Within r²SCAN, a neutral Te-on-As antisite in La2AsTe (space group P4/mmm) (32-atom cell, from the pure elements) (remark: doubtful) is found to have a formation enthalpy of -0.21 eV. Within PET-MAD-S 1.6 (machine-learned potential), a neutral Pd-on-Pt antisite (site 4 of 4) in Pt9Pd2Sb (space group P4/mmm) (24-atom cell, from the pure elements) is found to have a formation enthalpy of -0.26 eV. Within r²SCAN, neutral interstitial Zn (Zn_i) in hexagonal Sn2Zn3Pt2 (space group P6_3/mmc, no. 194) (42-atom cell, chemical potentials of the pure elements) (remark: doubtful) is found to have a formation enthalpy of 1.33 eV. Within PBEsol+D3(BJ), a neutral Mg vacancy in RbKMgH4 (space group I4mm) (63-atom cell, from the pure elements) (remark: doubtful: it includes the strain energy of another functional's geometry) is found to have a formation enthalpy of 5.92 eV. Within LDA, the (001) surface of Hf2TiO6 (space group P42/mnm) (9.4 Å film) (remark: doubtful: it includes the strain energy of another functional's geometry) is found to have a surface energy per unit area of 2.15 J/m^2. La2AgAuGa4 (space group Amm2) was studied in HSE06, where its v_L (polycrystal) equals 4.027 km s⁻¹, its polycrystalline transverse sound velocity equals 2.318 km s⁻¹ and its Debye characteristic temperature from elastic data equals 276.6 K. Within HSE06, tetragonal In2CuAgS4 (space group I-42m, no. 121) is found to have a formation enthalpy of -0.59 eV per atom. A neutral W-on-Nb antisite in NbW2Mo5 (space group I4/mmm) (32-atom cell, from the pure elements) was studied in HSE06 (remark: doubtful: it includes the strain energy of another functional's geometry), where its formation enthalpy equals 0.46 eV. monoclinic KNdW2O8 (potassium neodymium double tungstate) (space group C2/m, no. 12) was studied in HSE06, where its largest atomic spin magnetic moment equals 2.818 Bohr magnetons. The (110) facet of orthorhombic ordered GaP0.5As0.5 (space group Pca2_1, no. 29) (9.6 Å thick film) was studied in TASK, where its calculated direct band gap equals 1.271 eV. When GaP0.5As0.5 (alloy, F-43m) is measured, the smallest direct gap is 2.04 eV (polycrystal, 1e+17 carriers per cm³, 300 K, electroreflectance). The (100) facet of monoclinic Ge2Si (space group P2_1, no. 4) (hydrogen-terminated film, 11.7 Å thick) was studied in TPSS (remark: doubtful: it includes the strain energy of another functional's geometry), where its surface energy referenced to the bulk and molecular H2 equals 0.339 J/m^2. Within DSH, monoclinic TlCsI4 (space group P2_1/c, no. 14) (remark: doubtful) is found to have a calculated maximum bandgap in the neighbourhood of the Fermi energy of 3.009 eV. Within SCAN+rVV10, a neutral O vacancy (next to 2 Zr) in Ba3Zr2TaO9 (space group P-3m1) (30-atom cell, from the pure elements) (remark: doubtful: it includes the strain energy of another functional's geometry) is found to have a formation enthalpy of 7.29 eV. orthorhombic Mn5La2B4 (space group Fmmm, no. 69) was studied in PBEsol, where its total magnetic moment per atom equals 0.78 Bohr magnetons per atom. Within PET-OMat-S (machine-learned potential), a substitutional As impurity at the Sb site (AsSb) in tetragonal Y4SiSb2 (space group I-42d, no. 122) (1 of 8 replaced) is found to have a substitution energy E_sub of -0.53 eV. Within rev-vdW-DF2, In substituting for Cd (next to 1 S and 3 Te) in CdZn3S3Te (space group P3m1) (1 in 6) (remark: doubtful: it includes the strain energy of another functional's geometry) is found to have a substitution energy E_sub of 0.77 eV.